HSE06 hybrid DFT run on monoclinic zirconium oxide in P2_1/c, (N_O–Si_Zr) defect complex, charge 0, spin 1/2, on the O site with 4 Zr at a mean 2.21 Å, about C1 symmetry, nucleus: O with 1 Si at 1.65 Å and 2 Zr at 2.09 to 2.19 Å, 2.66 Å from the atom with the most spin (remark: this charge is never the stable one) finished: p-projected spin magnetization within the atom's PAW sphere = 0.016 electrons
HSE06 hybrid DFT run on monoclinic hafnium dioxide, (Y_Hf–Cu_i) defect complex, charge +1, spin 1/2, about C1 symmetry, nucleus: O with 1 Cu at 1.91 Å and 3 Hf at 2.13 to 2.19 Å, 1.91 Å from the atom with the most spin finished: p-projected spin magnetization within the atom's PAW sphere = 0.078 electrons